Simulation summary

Formula & Symmetry & System & Theory & Remark & Result \\
\hline
L12 Fe3Pd & Pm-3m & (111) surface, 8.6 Å film & revPBE & doubtful: it includes the strain energy of another functional's geometry & surface energy per unit area 1.68 J m-2 \\
ordered Rb$_{0.5}$Na$_{0.5}$O & Pmmn, orthorhombic & - & r²SCAN & doubtful & hole effective mass m$_h$* harmonically averaged over directions 4.138 mₑ \\